Calculated properties

DFT-PBE run on In₂NP (space group P3m1, #156), (112̄0) slab, 5.8 Å film finished: mean nearest-neighbour (NN) spacing = 2.237 Å, film thickness t from the outermost nuclear positions = 4.717 Å, minimum distance between any two atoms = 2.090 Å
DFT-PBE run on ordered PtSe₁.₅S₀.₅, freestanding sheet (remark: doubtful: it includes the strain energy of another functional's geometry) finished: mixing energy relative to isostructural PtS₂ and PtSe₂ sheets = 6.822 meV atom⁻¹